Formula & Case & Method & Δz(SiCl, t = 115.71 fs) [Å] & Δz(SiCl, t = 150.91 fs) [Å] \\
\hline
H-passivated Si(100)-2×1 (one H on every dimer atom) after H-to-Cl exchange at an areal density of 1.7 nm⁻² & recoil ejection of SiCl from the surface, kick along the outward normal to the group SiCl as a whole, which has 3 Si-Si bonds to the surface and whose Si lies 1.95 Å below the highest atom, 1.18 nm² cell at 0 K, one trajectory after a recoil of 10.16 eV & r2SCAN molecular dynamics & 3.53 & 4.01 \\